Simulation summary

* MgZnSn2O6 [R3]: rigid-ion Morse (force field) volume 11.3 Å3/atom
* Na12Zn2SeS7 [P3m1]: DFT-r2SCAN volume 21.5 Å3/atom
* Zr2CoNi3Si4 [C222]: SevenNet-l3i5 (machine-learned potential) volume 13.8 Å3/atom
* Si2GeO6 [C222]: MACE-MPA-0 (machine-learned potential) volume 14.8 Å3/atom